First-principles data

formula & system & method & remark & result \\
\hline
germanium (100)-(2×1) surface with one OH group and one hydrogen atom per dimer and the groups lined up on one side of the row & band of the bend of GeH bonded to three Ge (the lower in wavenumber of 2 such; one mode per cell) at the reacting site after the step O-H* + Hf(NMe2)4 → O-Hf(NMe2)3* + HNMe2, 1.3 nm² surface cell & r²SCAN+rVV10 & the product may have lower forms & harm. freq. 537 cm^-1; ν̃_harm with H replaced by ²H 383 cm^-1 \\
α-quartz silica & carbon incorporated on the silicon sublattice adjacent to hafnium incorporated on the silicon sublattice, charge 0, C1 symmetry, local vibrational mode: the 2nd highest of 5, in a phonon gap & HSE06 at r²SCAN's lattice & its lab check passed, but had no case like this; the structure may be metastable in r2SCAN & harm. freq. 1057 cm^-1 \\